- CsInAs (C2/m, #12): r2SCAN cell volume per atom 36.0 A^3/atom